{"compound": "bare monoclinic ZrO2(-111)", "system": "Hf atom (bonded to 3 N and 5 C, and to 2 O of the surface) of intact adsorbed HfCp(NMe2)3, coverage 0.75 per nm²", "method": "HSE06 ΔSCF on r2SCAN+rVV10 geometries", "remark": "its lab check passed, but had no case like this; its calibration, in a metal, may not carry over; less sure for a transition metal in a compound", "Hf 4f7/2 binding energy (referenced to the vacuum level of the adsorbate-free surface, calibrated to one measured line) [eV]": 21.06}
{"compound": "Mo(110), with half a layer of O in threefold hollows (2×1)", "system": "surface Mo atom (bonded to O and 10 Mo, and to O and C of the adsorbate; 1.2 Å below the adsorbate-free surface's top heavy atom; one of 2 alike) beside intact adsorbed RuCpEt(CO)2, coverage 0.89 per nm²", "method": "r2SCAN on r2SCAN+rVV10 geometries", "Bader charge on Mo in the ground state [e]": 0.59, "Bader charge of Mo with the core hole (hole charge included) [e]": 0.13, "spread of initial-state Mo 3d5/2 binding-energy shifts over like sites (maximum minus minimum) [eV]": 0.09}
{"compound": "isolated system of one neutral oxygen atom and one neutral palladium atom", "system": "lowest potential curve found, separated-atom asymptote set to zero", "method": "scalar-relativistic CCSD(T)", "remark": "not checked against measurements", "interaction energy at a separation of 0.3 Å [eV]": 2834.1, "interaction energy at a separation of 0.35 Å [eV]": 1932.7, "interaction energy at a separation of 0.4 Å [eV]": 1373.8, "interaction energy at a separation of 0.45 Å [eV]": 1005.1, "interaction energy at a separation of 0.5 Å [eV]": 740.4, "interaction energy at a separation of 0.6 Å [eV]": 398.7}
{"compound": "unimolecular decomposition of TiH3Cl(g) to TiH2Cl(g) and H(g)", "method": "ωB97M-V//ωB97X-D3(BJ)", "remark": "not checked against measurements", "bond dissociation energy at 0 K [eV]": 2.20}
{"compound": "SiHMe3 adsorbed on 4H-SiC(0001), with one H on each top Si atom", "system": "molecularly adsorbed at 1.02 per nm²", "method": "r2SCAN+rVV10", "smallest interatomic distance between non-bonded adsorbate H and surface H atoms [Å]": 2.52}
{"compound": "the reaction Mo(NH)F* → Mo(HF)N* on Mo/N-terminated β-Mo2N(001)", "method": "r2SCAN+rVV10//rev-vdW-DF2", "remark": "this method puts whole depositions too far uphill", "reaction energy for separately adsorbed reactants and products [eV]": 2.15}
{"compound": "gaseous [AlH3]2", "method": "PBE0-D3(BJ)", "shortest center-to-ligand Al-H distance [Å]": 1.576, "longest center-to-ligand Al-H distance [Å]": 1.740, "intrinsic atomic orbital (IAO) charge of the central Al atom [e]": 0.63, "central-atom Al charge from Bader charge analysis [e]": 2.25, "intramolecular distance between the two central atoms [Å]": 2.598}
{"compound": "tetragonal Ru2Al3 intermetallic", "space_group": "I4/mmm, No. 139", "system": "ruthenium-site vacancy (V_Ru)", "method": "DFT (r2SCAN)", "remark": "not checked against measurements; uses lower magnetic states in which it wasn't relaxed", "saddle-point volume minus initial-state volume for a basal-plane jump [Å3]": 0.9, "Vineyard attempt frequency in the basal plane [THz]": 3.2, "modulus of the saddle-point imaginary phonon frequency for migration perpendicular to the c axis [THz]": 3.3}
{"compound": "gas-phase reaction TiF4 + H2O → TiF3(OH) + HF", "method": "transition-state theory on CCSD(T)//PBE0-D3(BJ)", "remark": "not checked against measurements; the saddle lies below the separated products; the barrier from the reactants' complex may be much higher", "common logarithm of the pseudo-unimolecular rate constant in s⁻¹ at 200 °C with the co-reactant at 100 Pa": -0.2, "common logarithm of the pseudo-unimolecular rate constant in s⁻¹ at 300 °C with the co-reactant at 100 Pa": 0.4, "common logarithm of the pseudo-unimolecular rate constant in s⁻¹ at 400 °C with the co-reactant at 100 Pa": 0.9}
{"compound": "tetragonal LaPd2Sb2 (lanthanum palladium antimonide)", "space_group": "P4/nmm, No. 129", "system": "crystal structure from r2SCAN", "method": "r2SCAN + Boltzmann transport with a constant mean free path", "remark": "this method missed its lab check", "ordinary R_H at 295 K (H ∥ a, low-field limit, negative if electron-like) [×10⁻¹⁰ m³/C]": 4.38, "low-field ordinary Hall coefficient R_H at 295 K for B ∥ c [×10⁻¹⁰ m³/C]": -0.877, "ordinary R_H at 295 K (low-field limit, directional average, negative if electron-like) [×10⁻¹⁰ m³/C]": 2.63}
{"compound": "reaction Rh(cod)(Cp)* → Rh(Cp)* + cod* on Rh(111) precovered with 5.7 NH per nm²", "system": "1.57 nm² cell, cod: 1,5-cyclooctadiene", "method": "harmonic transition-state theory on rev-vdW-DF2", "remark": "this method missed its lab check on clean surfaces' barriers; DFT didn't follow the whole path; may be too fast, as any rise to the separated fragments isn't counted", "200 °C forward rate constant, log10(k/s⁻¹)": -11.8, "300 °C forward rate constant, log10(k/s⁻¹)": -7.4, "400 °C forward rate constant, log10(k/s⁻¹)": -4.3, "log10 of the probability of reaction per impinging gas molecule at 300 °C, provided the layer does not block it": -16.6}
{"compound": "tetragonal HfSiO4", "space_group": "I41/amd, No. 141", "system": "hydrogen-nitrogen pair (H_i–N_O), charge +2, C1 symmetry, local vibrational mode: the highest of 4, mainly a stretch of N-H", "method": "DFT (r2SCAN)", "single-mode anharmonic fundamental ν_01 [cm^-1]": 3118, "anharmonic v = 0 → 2 transition wavenumber [cm^-1]": 6063, "anharmonic fundamental wavenumber with deuterium substituted for hydrogen [cm^-1]": 2308, "anharmonic H/D frequency ratio": 1.351, "relative anharmonic shift from the harmonic wavenumber [%]": -5.0}
{"compound": "delta-TiN", "system": "crystal structure from r2SCAN", "method": "HSE06 + Boltzmann transport with a constant mean free path", "remark": "the same calculation in r2SCAN missed its lab check", "apparent carrier density 1/(e·abs(⟨R_H⟩)) at 295 K [×10²² cm⁻³]": 7.15, "μ_H/λ at 295 K (mean free path λ in nm) [cm2/V·s]": 1.46}
{"compound": "c-Si", "system": "carbon-boron pair (C_i–B_Si), charge 0, spin 1/2, about C2v symmetry, nucleus: Si with 4 Si at 2.35 to 2.36 Å, 5.41 Å from the atom with the most spin, mean of 4 alike", "method": "r2SCAN on HSE06 geometries", "net unpaired spin inside the atomic Voronoi polyhedron [electrons]": 0.010}
{"compound": "aqueous [Ru(NH3)(H2O)5]²⁺", "system": "octahedral, singlet", "method": "B3LYP-D4/C-PCM with 12 explicit outer waters", "average Ru–N distance for coordinated ammonia [Å]": 2.101, "mean Ru–O(H2O) bond length [Å]": 2.169, "number of H-bonds donated by the solute to the outer waters": 11, "number of H-bonds accepted by the solute from the outer waters": 4}
{"compound": "non-crystalline Ga2O3", "system": "Ga atom (bonded to 5 O; to 4 O without the defect; 3.67 Å from the defect) at an O vacancy (charge 0; the missing O was bonded to 3 Ga; nearest metals Ga at 1.6 Å, Ga at 1.6 Å, Ga at 1.9 Å, Ga at 3.4 Å and Ga at 3.5 Å)", "method": "HSE06 on r2SCAN geometries", "remark": "such values missed their lab check; a learned potential made the glass", "⁷¹Ga C_Q [MHz]": -34.6}